Computed values

Formula & Symmetry & System & Method & Remark & Result \\
\hline
dissociative electron attachment to gas-phase CoFCl$_{2}$ yielding CoFCl⁻ + Cl & - & - & B2GP-PLYP-D3(BJ)//ωB97X-D3(BJ) & not checked against measurements; spin-contaminated & thermochemical threshold energy at 0 K -0.39 eV \\
the aqueous reaction H2O + Si(OH)3(NHSiF3) → Si(OH)3(NH2) + SiF3(OH) & - & undissociated molecules at 1 mol/L in pure water, no explicit solvent & LC-ωPBE-D3(BJ)/SMD//B3LYP-D4 & checked against only a few measurements & Gibbs energy of reaction at 25 °C -28.2 kJ/mol \\
the gas-phase dissociation In(OEt) → In + OEt & - & - & ωB97M-V//ωB97X-D3(BJ) & not checked against measurements; a structure keeps a stray imaginary mode & bond dissociation energy at 0 K 3.33 eV \\
a 5-atom W cluster on a free monolayer of MoS2, with one top S in 16 missing & - & unreacted with the surface & DFT (PBEsol) & the same calculation in r2SCAN+rVV10 missed its lab check; rests on an intact structure that is metastable against reacting with the surface; the flat form isn't level & energy of the heaped or upright form less the flat-lying form -2.49 eV \\
hexagonal La2O3 & P-3m1 & Zn on La's site, net spin 1 μB at charge 0 and 0 μB at charge -1 & DFT (r2SCAN) & the same atoms are lower as another defect; the host itself traps this carrier about as well; this method missed its lab check & transition level above valence band (0/-1) 0.13 eV; transition level below conduction band (0/-1) 4.09 eV \\
the reaction N(CH3)3* → CH3N(CH2)CH3* + H* on Al-terminated Al3Ti(110) & - & - & rev-vdW-DF2 & this method missed its lab check & activation barrier from the adsorbed reactant 1.57 eV; energy of the transition state relative to the gas-phase reactant 0.53 eV \\
defect complex of an oxygen vacancy and an added sulfur atom near the a-Al$_{2}$O$_{3}$/a-InGaZnO$_{4}$ heterointerface & - & 1.5 Å into the amorphous InGaZnO4 from interface 1 & TASK & one site in one model; the glass itself may hold the carrier; the same calculation in HSE06 missed its lab check & transition level above valence band of amorphous InGaZnO4 (+2/0) 0.78 eV \\
a-In–Ga–Zn–O with cation ratio In:Ga:Zn = 2:1:2 & - & H atom (neighbours Ga at 1.69 Å (which has 4 O), Zn at 1.69 Å (4 O); nearest O at 2.53 and 2.72 Å) at an O vacancy holding two H (charge 0; as two H on metals; the missing O was bonded to 2 In, 1 Ga and 1 Zn; nearest metals Zn at 1.9 Å, In at 2.2 Å, Ga at 2.3 Å, In at 2.6 Å and Zn at 3.1 Å) & LAK on r²SCAN geometries & such values missed their lab check, which had only other elements; a learned potential made the glass; includes a lasting rearrangement of the glass & quadrupole coupling C_Q of ²H 0.083 MHz; field-gradient asymmetry η 0.13 \\
methylated silica glass (SiCOH) with three Si atoms for every two methyl groups (simulation cell Si$_{27}$C$_{18}$O$_{45}$H$_{54}$) & - & one NO molecule, at one cell's lowest site, centred 2.52 Å from the nearest atom of the undisturbed glass, closest contact N to O 2.68 Å, at rest & r²SCAN+rVV10 & the glass is a bond-switching model; the search can miss sites where the gas takes an electron or reacts; a structure isn't fully relaxed & harmonic wavenumber of the guest with the glass held still (highest mode) 1970 cm-1; harmonic wavenumber of the guest with the glass held still (2nd highest mode) 160 cm-1; harmonic wavenumber of the guest with the glass held still (3rd highest mode) 120 cm-1; harmonic wavenumber of the guest with the glass held still (4th highest mode) 90 cm-1; harmonic wavenumber of the guest with the glass held still (5th highest mode) 70 cm-1; harmonic wavenumber of the guest with the glass held still (6th highest mode) 60 cm-1 \\
Mo(110) with a terrace F coverage of 0.9 nm⁻² & - & etch step *MoOF3 + *F → MoOF4(g) (the Mo is an adatom, and takes F from the terrace), 1.12 nm² cell & rev-vdW-DF2//r²SCAN+rVV10 & not checked against measurements; a lower path may exist; other bonds change too & activation barrier 0.73 eV; reverse barrier (from the adsorbed products) 0.86 eV; overall barrier (largest rise from any state to a later one, desorption included) 4.22 eV \\
Si-H cleavage by OH⁻(aq) in SiH$_{3}$-H & - & 3 further explicit waters, etchant at 1 mol/L, an alternative to the lowest path found, associative path & PBE0-D3(BJ)/SMD//B3LYP-D4 & this method missed its lab check & Gibbs energy barrier at 25 °C (largest rise from the reactants or any minimum reached first) 74.0 kJ/mol \\
brookite TiO2 with 1 Al for Ti and 1 Cl for O in 16 formula units & - & lowest arrangement found, stress-free, space group P1 & r²SCAN+rVV10 & not checked against measurements; the brookite cell's phonons weren't tested & shortest lattice constant 5.124 Å; middle lattice constant 5.479 Å; longest lattice constant 9.205 Å; volume per formula unit 32.29 Å³; largest displacement from an ideal site 0.38 Å \\
gaseous MoPhF5 & - & - & PBE0-D3(BJ) & - & dipole moment 4.16 D; HOMO energy -8.12 eV; calculated HOMO-LUMO gap 3.44 eV; zero-point energy 270.7 kJ/mol; standard entropy at 298 K 460 J/(mol K); harmonic wavenumber of the strongest infrared band 722 cm-1 \\
pristine TiN(100) & - & reaction [C8H10N]* + Ru(EtCp)2 → EtCp* + [C8H10N]Ru(EtCp)* (Ru(EtCp)2 = bis(ethylcyclopentadienyl)ruthenium) at a full inhibitor layer of N,N-dimethylaniline (bound by PhNMe2 → C8H10N* + ½ H2; 2.2 per nm²), less one molecule per cell,, 1.78 nm² cell, gas at 10 Pa & transition-state theory on rev-vdW-DF2//r²SCAN+rVV10 & not checked against measurements; from a constrained structure, not a true saddle; its electronic state is in doubt; with estimated vibrations & log10 of the rate constant of the reaction from the adsorbed state in s⁻¹ (250 °C) -39.0 \\
gaseous In(O2CH)3 & - & name: tris(formato)indium & ωB97X-D3(BJ) & - & In-O distance (center to ligand) 2.197 Å; smallest O-In-O angle 60 degrees; largest O-In-O angle 151 degrees \\
clean Si(100)-p(2×2) with buckled dimers & - & one impact of a neutral 15 eV Ar atom, incident along the normal, on a line that passes 1.79 Å from Si at the top and 0.84 Å from Si 1.4 Å below the top, slab at 0 K & r²SCAN molecular dynamics & not checked against measurements; one trajectory, not a mean & number of the slab's bonds left broken (between the atoms that remain, after relaxing) 0.00 \\